Task: estimate the r²SCAN result for Cs5AuI4 in I4/mmm.
Answer: minimum optical phonon frequency ω_min at the Γ point (imaginary modes negative) 11.05 cm⁻¹, one-third of the trace of the high-frequency dielectric tensor 2.766, static refractive index n(0) averaged over directions 1.663 and optical birefringence (extraordinary minus ordinary) -0.003

Task: estimate the Stillinger-Weber (force field) result for CdHgZn5Se7 in R3m.
Answer: minimum optical phonon frequency ω_min at the Γ point (imaginary modes negative) 25.14 cm⁻¹

Task: estimate the r²SCAN result for Zr3As4 in I-43d.
Answer: minimum optical phonon frequency ω_min at the Γ point (imaginary modes negative) 96.14 cm⁻¹

Task: estimate the r²SCAN result for Eu2Co4AsP3 in Amm2 (remark: doubtful: it relaxed to a cell whose proportions differ from the given one's by over 8%).
Answer: calculated energy band gap 0.00 eV

Task: estimate the r2SCAN+D3(BJ)-ATM result for Al3Ga2NPAs3 in Cm.
Answer: volume 19.3 Å^3/atom

Q: What does r²SCAN give for Hf2Pt2AlSb in I-42d (remark: without LO-TO splitting)?
A: The ω_max(Γ) is 304 cm⁻¹.

Task: estimate the HISS result for ordered WReTe0.5S0.5Se3 in Pm.
Answer: DOS within ~0.4 eV of E_F 0.293 states/eV per atom

Task: estimate the LDA result for BaSrZnGa in R3m.
Answer: DOS within ~0.2 eV of E_F 0.971 states/eV per atom and Fermi-surface average of v_F 2.500 10⁵ m/s

Task: estimate the HSE result for Sr2Ir2AlSi in P4mm (remark: without LO-TO splitting).
Answer: ω_max(Γ) 364 cm⁻¹

Q: What does r²SCAN give for Al2InGa2As5 in Cm?
A: The mean interatomic distance between aluminum and its 4 nearest neighbouring atoms is 2.463 angstrom and the mean interatomic distance between indium and its 4 nearest neighbouring atoms is 2.615 angstrom.

Q: What does r²SCAN give for ordered Sr2ZnSb0.5As0.5Bi in Cm?
A: The average distance from As to the nearest atom is 2.439 angstrom and the average distance from Sb to the nearest atom is 2.614 angstrom.

Q: What does r²SCAN give for AgCu2Al in I4/mmm?
A: The DOS within ~0.2 eV of E_F is 0.292 states/eV per atom, the Fermi-surface average of v_F is 11.10 10⁵ m/s, the unscreened plasma energy averaged over polarisation directions is 8.921 eV, the bare in-plane plasma frequency ω_p,ab is 8.990 eV, the Drude plasma energy ħω_p along the c axis is 8.780 eV and the direction-averaged resistivity scaling figure of merit (ρ_0λ) is 7.471 10⁻¹⁶ Ω m².